First-principles data

Compound & System & Method & Remark & Ionization potential [eV] \\
\hline
Ga1 In1 Se2 & two-dimensional (2D) nanosheet, 2L, θ = 180°, Se-over-hollow registry & r2SCAN+rVV10 & doubtful & 6.04 \\
S1 Se1 W1 & two-dimensional (2D) nanosheet, 2L, θ = 180°, Se atop S & LDA & doubtful & 5.87 \\
Mo1 Te2 & two-dimensional (2D) nanosheet, 2L, θ = 180°, Te atop Mo & LDA & - & 4.96 \\
Bi2 S1 Se2 & two-dimensional (2D) nanosheet & PBEsol+D3(BJ) & - & 5.81 \\
Se1 Te1 W1 & two-dimensional (2D) nanosheet, 2L, θ = 180°, Se atop Te & HSE06@PBE & doubtful & 4.19 \\
PtO2 & sheet, two layers, turned 180°, O over a deeper O & LDA & - & 6.97 \\
Ga1 In1 S2 & two-dimensional (2D) nanosheet, 2L, θ = 180°, S atop Ga & LDA & doubtful & 5.79 \\
S2 Zr1 & two-dimensional (2D) nanosheet & PBE+D3(BJ) & - & 6.40 \\
BiSbSeTe2 & sheet, two layers, parallel, Te over Sb & r2SCAN+rVV10 & doubtful & 5.11 \\
GeSb2Se4 & sheet & rev-vdW-DF2 & doubtful & 5.81 \\
InS & sheet, two layers, turned 180°, S over In & r2SCAN & - & 6.39 \\
InSe & sheet, two layers, turned 180°, Se over In & rev-vdW-DF2 & - & 5.89 \\
Pt1 S1 Se1 & two-dimensional (2D) nanosheet, two monolayers stacked with a 180° twist, selenium above selenium & rSCAN & doubtful & 6.21 \\
Mo1 S1 Se1 & two-dimensional (2D) nanosheet, 2L, θ = 180°, S atop Se & vdW-DF-C09 & doubtful & 4.81 \\
Bi1 Sb1 Sn1 Te4 & two-dimensional (2D) nanosheet & rev-vdW-DF2 & - & 5.17 \\
SnS2 & sheet, two layers, turned 180°, S over a deeper S & HSE06 & - & 7.30 \\